{"compound": "ordered InSb₀.₇₅As₀.₂₅", "space_group": "I4̄2m, #121", "method": "r2SCAN+SOC", "remark": "doubtful: it includes the strain energy of another functional's geometry", "enthalpy of mixing ΔH_mix from the I4̄m2 end members InSb and InAs [meV per atom]": 7.233}